At the ωB97M-V with measured sublimation enthalpies and rev-vdW-DF2's formation energy of the solid level, the reaction TaCp(CO)4(g) + 5/3 [AlH(CH3)2]3(g) → Al3Ta(s) + 2 Al(CH3)3(g) + CpH(g) + 4 CO(g) + 4 CH4(g) (remark: this method missed its lab check) shows a reaction enthalpy at 298 K of 0.64 eV.
At the CCSD(T) with measured sublimation enthalpies and rev-vdW-DF2's formation energy of the solid level, the reaction 5 MoO2Cl2(g) + 22 SiHCl3(g) → Mo5Si3(s) + 19 SiCl4(g) + H2(g) + 10 H2O(g) shows a reaction enthalpy at 298 K of -14.36 eV.
According to ωB97M-V with measured sublimation enthalpies and rev-vdW-DF2's formation energy of the solid, the reaction 2 NiCp2(g) + SiH3CH3(g) → Ni2Si(s) + 4 CpH(g) + 1/2 C2H4(g) (remark: this method missed its lab check) has a reaction enthalpy at 298 K of -2.43 eV.
At the ωB97M(2) with measured sublimation enthalpies level, the reaction IrH(PF3)4(g) + 9/4 O2(g) → Ir(s) + 4 POF3(g) + 1/2 H2O(g) (remark: the same calculation in ωB97M-V missed its lab check) shows a reaction enthalpy at 298 K of -9.98 eV.
At the CCSD(T) with measured sublimation enthalpies and rev-vdW-DF2's formation energy of the solid level, the reaction 3 Rh(C2H4)2Cp(g) + 8 SiH3Cl(g) → Rh3Si4(s) + 3 CpH(g) + 4 SiCl2(g) + 6 C2H4(g) + 21/2 H2(g) shows a reaction enthalpy at 298 K of 0.47 eV.
At the ωB97M-V with measured sublimation enthalpies and rev-vdW-DF2's formation energy of the solid level, the reaction Mo(PF3)6(g) + 2 SiH3CH3(g) → MoSi2(s) + 6 PF3(g) + 2 H2(g) + 2 CH4(g), per Mo(PF3)6 consumed (remark: this method missed its lab check) shows a reaction enthalpy at 298 K of 0.15 eV.
At the ωB97M-V with measured sublimation enthalpies and rev-vdW-DF2's formation energy of the solid level, the reaction ScCp3(g) + 3 AlH3(N(CH3)3)(g) → Al3Sc(s) + 3 CpH(g) + 3 N(CH3)3(g) + 3 H2(g) (remark: this method missed its lab check) shows a reaction enthalpy at 298 K of 1.96 eV.
At the CCSD(T) with measured sublimation enthalpies level, the reaction Rh(C2H4)2(acac)(g) + 3/2 N2H4(g) → Rh(s) + 2 C2H4(g) + 3 HCN(g) + 2 CO(g) + 5 H2(g) (acac: acetylacetonate) shows a reaction enthalpy at 298 K of 3.92 eV.
According to ωB97M-V with measured sublimation enthalpies and rev-vdW-DF2's formation energy of the solid, the net ALD reaction W(CH3)6(g) + 2 SiH4(g) → WSi2(s) + 6 CH3(g) + 4 H2(g) (remark: this method missed its lab check) has a reaction enthalpy at 298 K of 5.05 eV.
At the ωB97M-V with measured sublimation enthalpies and rev-vdW-DF2's formation energy of the solid level, the reaction RhH(PF3)4(g) + Al(N(CH3)2)3(g) → RhAl(s) + 4 PF3(g) + 3 CH3NCH2(g) + 2 H2(g) (remark: this method missed its lab check) shows a reaction enthalpy at 298 K of 3.61 eV.
According to ωB97M-V with measured sublimation enthalpies and rev-vdW-DF2's formation energy of the solid, the reaction Ni(dmap)2(g) + 2 SiH3CH3(g) → NiSi2(s) + CH3N(CH3)CH2C(CH3)O(g) + CH3NCH2(g) + HCHO(g) + C2H2(g) + 5 H2(g) + 2 CH3(g) (dmap: 1-dimethylamino-2-propoxide) (remark: this method missed its lab check) has a reaction enthalpy at 298 K of 7.73 eV.
At the ωB97M-V with measured sublimation enthalpies level, the reaction RuOF4(g) + 1/3 (CH3)3CNH2(g) → Ru(s) + 2/3 CF2O(g) + 1/3 HCN(g) + 1/3 CO(g) + 1/3 H2(g) + 8/3 HF(g) (remark: this method missed its lab check) shows a reaction enthalpy at 298 K of -3.98 eV.
According to ωB97M-V with measured sublimation enthalpies, conversion of one MoO2I2(g) with 3 CH3CH2OH(g) to Mo(s), releasing 3 CH3CHO(g), 2 H2O(g) and 2 HI(g) (remark: this method missed its lab check) has a reaction enthalpy at 298 K of 1.02 eV.
At the ωB97M-V with measured sublimation enthalpies and rev-vdW-DF2's formation energy of the solid level, the reaction 2 RuCp2(g) + 9 SiH2Cl2(g) → Ru2Si3(s) + 4 CpH(g) + 6 SiHCl3(g) + 4 H2(g) (remark: this method missed its lab check) shows a reaction enthalpy at 298 K of -3.48 eV.
At the ωB97M(2) with measured sublimation enthalpies and rev-vdW-DF2's formation energy of the solid level, the reaction Ti(N(CH3)2)2Cl2(g) + 5/4 Al(CH3)3(g) → TiAl(s) + 1/4 Al(CH3)Cl2(g) + 2 CH3NCH2(g) + 3/2 CH3Cl(g) + 2 CH4(g) (remark: the same calculation in ωB97M-V missed its lab check) shows a reaction enthalpy at 298 K of 3.43 eV.
According to ωB97M-V with measured sublimation enthalpies and rev-vdW-DF2's formation energy of the solid, the reaction 2 Ni(tmeda)Cl2(g) + 10 Al(CH3)2Cl(g) → Ni2Al3(s) + 7 Al(CH3)Cl2(g) + 2 tmeda(g) + 13 CH3(g) (tmeda: tetramethylethylenediamine) (remark: this method missed its lab check) has a reaction enthalpy at 298 K of 18.53 eV.
At the ωB97M(2) with measured sublimation enthalpies and rev-vdW-DF2's formation energy of the solid level, the reaction 1/2 [Cu(Me-amd)]2(g) + 3 Al(CH3)3(g) → CuAl2(s) + Al(Me-amd)(CH3)2(g) + 7 CH3(g) (Me-amd: N,N'-dimethylacetamidinate) (remark: the same calculation in ωB97M-V missed its lab check) shows a reaction enthalpy at 298 K of 10.14 eV.
At the ωB97M(2) with measured sublimation enthalpies and rev-vdW-DF2's formation energy of the solid level, the reaction Co(EtCp)2(g) + Si2H6(g) → CoSi2(s) + 2 cyclo[C(CHCH3)CHCHCHCH](g) + 4 H2(g) (remark: the same calculation in ωB97M-V missed its lab check) shows a reaction enthalpy at 298 K of 1.37 eV.
At the ωB97M(2) with measured sublimation enthalpies and rev-vdW-DF2's formation energy of the solid level, the reaction Al(C2H5)3(g) + Ni(CO)4(g) → NiAl(s) + 3 C2H4(g) + 4 CO(g) + 3/2 H2(g) (remark: the same calculation in ωB97M-V missed its lab check) shows a reaction enthalpy at 298 K of 5.21 eV.
At the ωB97M-V with measured sublimation enthalpies and rev-vdW-DF2's formation energy of the solid level, the reaction Ti(N(CH3)2)2Cl2(g) + 3 SiH4(g) → TiSi2(s) + 2 CH3NCH2(g) + SiCl2(g) + 7 H2(g) (remark: this method missed its lab check) shows a reaction enthalpy at 298 K of 2.87 eV.
At the ωB97M(2) with measured sublimation enthalpies and rev-vdW-DF2's formation energy of the solid level, the reaction Ni(CH2CHCH2)Cp(g) + SiH2I2(g) → NiSi(s) + 8/5 CpH(g) + 1/5 H2(g) + 2 HI(g) (remark: the same calculation in ωB97M-V missed its lab check) shows a reaction enthalpy at 298 K of 1.20 eV.
At the ωB97M(2) with measured sublimation enthalpies and rev-vdW-DF2's formation energy of the solid level, the reaction TiCl4(g) + 3 Al(CH3)3(g) → Al3Ti(s) + 5/2 C2H6(g) + 4 CH3Cl(g) (remark: the same calculation in ωB97M-V missed its lab check) shows a reaction enthalpy at 298 K of 2.64 eV.
At the CCSD(T) with measured sublimation enthalpies level, the reaction Ni(dmap)2(g) → Ni(s) + 2 CH3N(CH3)CH2C(CH3)O(g) + H2(g) (dmap: 1-dimethylamino-2-propoxide) shows a reaction enthalpy at 298 K of 1.46 eV.
At the ωB97M-V with measured sublimation enthalpies and rev-vdW-DF2's formation energy of the solid level, the reaction Ta(CH3)3Cl2(g) + 2 Si3H8(g) → TaSi2(s) + SiCl2(g) + 3 SiH3CH3(g) + 7/2 H2(g) (remark: this method missed its lab check) shows a reaction enthalpy at 298 K of -3.08 eV.